Simulation summary

bare (100) face of Si with tilted dimers in p(2×2) periodicity, one impact of a neutral 50 eV Ar atom, incident at 75° from the normal, on a line that passes 0.90 Å from Si at the top and 1.96 Å from Si 0.7 Å below the top, slab at 0 K, depths below the host's highest atom, negative above it / r2SCAN molecular dynamics (remark: one trajectory, not a mean) / E_kin of the slab at 26 fs: 0.09 eV / E_kin of the slab at 30.2 fs: 0.08 eV / E_kin of the slab at 51.2 fs: 0.12 eV / E_kin of the slab at 61.8 fs: 3.04 eV / E_kin of the slab at 69.6 fs: 8.27 eV / E_kin of the slab at 88.8 fs: 8.38 eV
clean Pt(111), one impact of a neutral 6.8 eV Xe atom, angle to normal: 45°, impact parameters: 1.84 Å and 1.91 Å (two top-layer Pt atoms), slab temperature: 0 K, depth origin: topmost host atom, positive downward / r2SCAN molecular dynamics (remark: one trajectory, not a mean) / E_kin of the slab at 393.5 fs: 1.33 eV
clean W(100), one impact of a neutral 15 eV He atom, perpendicular impact on a slab at 0 K, lateral offsets of 0.93 Å from an uppermost W and 1.44 Å from W lying 1.5 Å below the top, depth positive below the highest host atom / r2SCAN molecular dynamics (remark: one trajectory, not a mean) / E_kin of the slab at 16.4 fs: 0.36 eV / E_kin of the slab at 19.4 fs: 0.41 eV / E_kin of the slab at 32.8 fs: 0.94 eV / E_kin of the slab at 40.3 fs: 1.23 eV / E_kin of the slab at 49.6 fs: 1.42 eV / E_kin of the slab at 60.2 fs: 1.03 eV